Calculated properties

Formula & Symmetry & Case & Functional & Remark & Result \\
\hline
amorphous SiO$_{2}$ surface bearing 4.1 OH groups per nm² & - & reaction [C2H2N3]* + Hf(NMe2)4 → NMe2* + [C2H2N3]Hf(NMe2)3 (Hf(NMe2)4 = tetrakis(dimethylamido)hafnium) at a full inhibitor layer of 1,2,4-triazole (bound by triazole + OH* → C2H2N3* + H2O; 3.4 per nm²), less one molecule per cell,, surface cell area 1.45 nm² & r²SCAN+rVV10 & not checked against measurements; one patch of a glass that a learned potential made; the slab has a lower form & TS energy relative to separated reactants -0.79 eV; reaction barrier from the adsorbed state 0.41 eV; reaction energy to the adsorbed products, relative to the separated reactants -2.08 eV; energy of the separated products relative to the separated reactants -0.82 eV \\
InGaZnO4 & P2/m & vacancy of O next to interstitial H, with its cations ordered, on the O site with 1 Ga + 3 In neighbours at a mean 2.15 Å, net spin 0 μB at charge +3 and 1 μB at charge +2, in a metastable form at charge +2 & DD-r²SCAN & one charge is never the lowest (negative U); the pair isn't bound at some charges; an unsure charge correction; from an extrapolated curve; such barriers missed their lab check, and real ones can be far lower & classical electron capture barrier at charge +3 from the configuration coordinate diagram 0.00 eV; nonradiative electron capture barrier in the Marcus approximation, charge state +3 before capture 0.00 eV; Marcus barrier for hole capture in charge state +2 1.39 eV \\
initially clean amorphous HfO$_{2}$ with 7.5 O atoms per nm² replaced by S & - & 1.20 nm² supercell & r²SCAN+rVV10 & a rebuilt layer, which a real surface needn't reach; from a provisional projection; one patch of a glass that a learned potential made; the slab may be too thin & ICOHP_avg,before of retained Hf–O back bonds for surface Hf that ends up bonded to 1 added S -4.88 eV; final-state average ICOHP of the unbroken back bonds to O of surface Hf atoms having 1 added S neighbors -4.85 eV \\
Ru & P63/mmc & free-standing 1.71 nm thick (0001) film, 8 atomic layers, with 7.9 H atoms/nm² adsorbed in an ordered layer on the top face & r2SCAN & - & z(H) − z(highest film atom) 1.03 Å; closest contact distance from adsorbed hydrogen to any ruthenium atom 1.87 Å \\
ZrO$_{2}$ glass & - & one Ar atom, most favorable site in one cell, center to nearest glass atom 2.13 Å before insertion, shortest contact after insertion 2.62 Å for Ar–O & r²SCAN on r²SCAN+rVV10 geometries & not checked against measurements; a learned potential made the glass & ΔE$_{sol}$ (free gas → dissolved state, negative if exothermic) 1.63 eV \\